r2SCAN gives ordered MgSe0.5Te0.5 [I-42d, #122] a calculated band gap E_g of 3.01 eV.
r2SCAN gives O5 P1 Ta1 [P4/nmm, #129] (in the unit cell of TaSbO5) a calculated band gap E_g of 3.30 eV.
HSE06 predicts that Cd1 O1 Sc2 [R3m, #160] has a calculated band gap E_g of 0.00 eV.
HSE06+D3(BJ) predicts that Pd5 Se2 Sn1 [I4/mmm, #139] has a calculated band gap E_g of 0.00 eV.
HSE06 predicts that Ca1 Cu2 Sn2 [C2/m, #12] (under uniaxial strain of -1% in the [001] direction) has a calculated band gap E_g of 0.00 eV.
OFR2 gives Al2 As3 Ga2 P1 [Fmm2, #42] a calculated band gap E_g of 1.40 eV.
PBEsol predicts that Ag1 K3 O2 Rb2 Te1 [Pmm2, #25] (+3% (100) biaxial strain) has a calculated band gap E_g of 1.38 eV.
GW (G0W0@r2SCAN) gives Ag1 Ga2 Li1 S4 [I-42m, #121] ((001) in-plane biaxial strain of +2.4%, no out-of-plane cell relaxation) a calculated band gap E_g of 2.70 eV.
r2SCAN0 predicts that Al1 As2 In3 Sb2 [Fmm2, #42] has a calculated band gap E_g of 1.23 eV.
vdW-DF3-opt2 gives Hf1 Nb1 Ni1 [Ima2, #46] a calculated band gap E_g of 0.00 eV.
HSE06+D3(BJ) gives Hf1 Se1 Te2 [P21/m, #11] a calculated band gap E_g of 0.00 eV.
HSEsol predicts that Al3 Ni1 Rh2 [P4/mmm, #123] has a calculated band gap E_g of 0.00 eV.
HSE06 gives Pd3Ir3GeSi2 [P-6] a calculated band gap E_g of 0.00 eV.
HISS gives B2 Fe1 Ni3 [Fmm2, #42] (remark: not the ground state) a calculated band gap E_g of 0.00 eV.
HSE06+D3(BJ) gives Mo1 Re2 S5 Te1 [P3m1, #156] a calculated band gap E_g of 0.00 eV.
HSE06 gives At1 H4 N1 [Imm2, #44] (+1% (001) biaxial strain) a calculated band gap E_g of 3.87 eV.
r2SCAN0 predicts that Br3 K1 Sn1 [R3c, #161] has a calculated band gap E_g of 4.14 eV.
Experiment gives Ga1 In1 O4 Zn1 (phase not stated) a band gap of 3.4 eV. HSE06 predicts that Ga1 In1 O4 Zn1 [R3m, #160] has a calculated band gap E_g of 3.04 eV.
DD-r2SCANH predicts that B1 N2 Na2 Rb1 [I4/mmm, #139] (in the unit cell of KNa2BN2) has a calculated band gap E_g of 4.92 eV.
vdW-DF-C09 gives ordered AlP0.6Sb0.4 [I-4m2, #119] a calculated band gap E_g of 0.89 eV.
HISS+SOC gives Rh3 Ru1 [P63/mmc, #194] a calculated band gap E_g of 0.00 eV.
r2SCAN gives Co2 P2 Y1 [I4/mmm, #139] (-0.8% (100) biaxial strain) a calculated band gap E_g of 0.00 eV.
r2SCAN+D3(BJ) predicts that Ca2 Se3 Sr1 [P-3m1, #164] has a calculated band gap E_g of 2.57 eV.
PBEsol gives Cr1 Mo3 Ru2 [R-3m, #166] (-1.2% (11-20) biaxial strain) a calculated band gap E_g of 0.00 eV.